single P adatom on monolayer MoS2 by r2SCAN+rVV10 -> adatom–S bond length (shortest) at the lowest-barrier diffusion transition state 2.17 angstrom, adatom z coordinate at the saddle point of the easiest hop, with the clean surface's topmost atom at z = 0 1.66 angstrom, net Bader charge at the saddle point of the lowest-energy hopping path 0.38 e, unsigned Hirshfeld spin moment of the adatom in the transition state for the easiest hop 0.23 μB